First-principles data

gas-phase reaction Mo(cyclo[CH2CHCHCHCHCHCH])(CO)2 + Si(NH2)4 → MoH(cyclo[CH2CHCHCHCHCHCH])(NHSi(NH2)3)(CO)2, second reactant: a molecular model of an amino group; surface modeled: silicon nitride / ωB97X-D3(BJ) / net atomic charge of Mo in the product from Hirshfeld population analysis 0.40 e
the gas-phase reaction MoCl5 + cyclo[NHSiH2NHSiH2] → Mo(NHSiH2NHSiH2Cl)Cl4, second reactant: a molecular model of a silazane ring of two Si; surface modeled: silicon nitride / ωB97X-D3(BJ) / net atomic charge of Mo in the product from Hirshfeld population analysis 0.70 e / Hirshfeld charge q(Si) at the product's reaction site 0.39 e
gas-phase reaction Mo(MeCp)(CO)(NO) + Si(OH)2(OSiH3)2 → MoH(OSi(OH)(OSiH3)2)(MeCp)(CO)(NO), second reactant: a molecular model of a geminal silanol; surface modeled: silica / ωB97X-D3(BJ) / net atomic charge of Mo in the product from Hirshfeld population analysis 0.51 e
gas-phase oxidative addition MoCp2 + CH4 → MoH(CH3)Cp2 / ωB97X-D3(BJ) / net atomic charge of Mo in the product from Hirshfeld population analysis 0.42 e
gas-phase reaction Mo(CO)5 + SiH3NHSiH3 → MoH(N(SiH3)2)(CO)5, second reactant: a molecular model of an imide bridge; surface modeled: silicon nitride / ωB97X-D3(BJ) (remark: the product's new H bridges the metal and a ligand's carbon) / net atomic charge of Mo in the product from Hirshfeld population analysis 0.34 e
oxidative addition Mo(CO)5(g) + SiH2Cl2(g) → MoH(SiHCl2)(CO)5(g) / ωB97X-D3(BJ) (remark: the bond is only partly broken in the product) / net atomic charge of Mo in the product from Hirshfeld population analysis 0.17 e
gas-phase reaction MoOF4 + SiH(NH2)3 → MoH(OSi(NH2)3)F4, second reactant: a molecular model of a hydride on nitride; surface modeled: silicon nitride / ωB97X-V (remark: the new group bends back onto the metal, which a surface may not allow) / net atomic charge of Mo in the product from Hirshfeld population analysis 0.96 e / net atomic charge of Si in the product from Hirshfeld population analysis 0.51 e